First-principles data

At the r2SCAN level, Ba2SrCaRh [P4/mmm] shows a site moments (Sr) of 0.11 μB and a site moments (Rh) of 0.05 μB. According to r2SCAN, Mn14CoRu [Cmmm] has a site moments (Co) of 1.73 μB and a site moments (Ru) of 0.41 μB. According to r2SCAN+rVV10, Cs3ScNp2Se6 [C2/m] has a site moments (Sc) of 0.05 μB and a site moments (Np) of 3.72 μB. At the r2SCAN level, ZrMn2Ge2 [I4/mmm] shows a site moments (Zr) of -0.18 μB, a site moments (Mn) of 2.64 μB and a site moments (Ge) of -0.07 μB. According to r2SCAN, Ce2NiS4 [P21/m] has a site moments (Ni) of -0.45 μB. At the r2SCAN level, La2RuGe2 [C2/m] shows a site moments (Ru) of -0.04 μB. At the r2SCAN level, Y5Pa2O12 [C2/m] shows a site moments (Pa) of 0.32 μB. According to r2SCAN, double perovskite Sr2YbSbO6 has a site moments (Yb) of 0.94 μB. According to r2SCAN, K2Li2NpS4 [C2/m] has a site moments (Np) of 2.95 μB. At the r2SCAN level, Co2Ni5Cu [Immm] shows a site moments (Co) of 2.00 μB. At the r2SCAN+U level, SrCuMgF6 [C2/c] shows a site moments (Cu) of 0.82 μB. According to r2SCAN, Zr5Mn [C2/m] has a site moments (Mn) of 3.51 μB. According to r2SCAN, NiPd4Se8 [R-3m] has a site moments (Ni) of 0.95 μB. At the r2SCAN+rVV10 level, Na3Ce3PuS8 [R-3m] shows a site moments (Ce) of 0.83 μB and a site moments (Pu) of 4.40 μB. According to r2SCAN, Na3CrV3S8 [R3m] has a site moments (Cr) of 2.78 μB and a site moments (V) of 1.58 μB. According to r2SCAN, Ba2ZrVS6 [Fm-3m] has a site moments (V) of 1.08 μB and a site moments (S) of -0.04 μB.